Simulation summary

Y2SeO6 in I-42m, -2% biaxial strain in the (110) plane
functional: DFT-r2SCAN
energy relative to the unstrained structure: 9.684 meV atom⁻¹
average in-plane normal stress (+ tensile, − compressive): -5.561 GPa

SnPtSe4 in C2/m, monoclinic
functional: DFT (LDA)
energy at which optical absorption first reaches 10 per micrometre: 1.105 eV
power reflection coefficient at 589 nm: 48.00 %
refractive index at a wavelength of 589 nm: 4.211
optical constant k at λ = 589 nm: 2.289
refractive index at a wavelength of 193 nm: 1.745
optical constant k at λ = 193 nm: 2.194